Simulation summary

We ran HISS+SOC on a slab model of the (001) surface of SrNi$_{2}$In$_{2}$ (ca. 10 Å thick, in the ordered crystal's own setting, outermost In sites occupied by Tl) and found that its calculated E$_{gap}$ is 0.00 eV.
We ran HISS+SOC on Sr$_{2}$VN$_{3}$ [C2/c, no. 15] and found that its calculated E$_{gap}$ is 3.02 eV.
When the (100) surface of W$_{4}$Mn [I4/m, no. 87] (6.9 Å thin film) is calculated with HSE, the calculated E$_{gap}$ is 0.00 eV.
We ran LDA on an atomically thin sheet of CaBi$_{2}$O$_{4}$ [R-3m, no. 166] (2L) and found that its calculated E$_{gap}$ is 2.37 eV.